Computed values

With DFT-PBE, we obtain for BaClBr (space group #129) a cell parameter a of 4.930 Å, a unit-cell edge length c of 8.218 Å, a ρ of 4.202 g/cm^3, an average nearest-neighbor distance ⟨dNN⟩ of 3.182 Å and a minimum interatomic distance of 3.121 Å. In experiments on BaClBr (Pnma), the density is 4.5 g/cm³ (Eu-doped).
With DFT-PBEsol, we obtain for ordered In0.2Al0.8Sb (space group #160) a cell parameter a of 4.411 Å, a unit-cell edge length c of 54.02 Å, a ρ of 4.551 g/cm^3, an average nearest-neighbor distance ⟨dNN⟩ of 2.681 Å and a minimum interatomic distance of 2.659 Å.